hexagonal copper silicide (Cu5Si) in P-62m, neutral copper monovacancy (next to 9 Cu and 3 Si), Si-rich limit, 36-atom supercell by r²SCAN+D4 → formation energy E_f 0.9 eV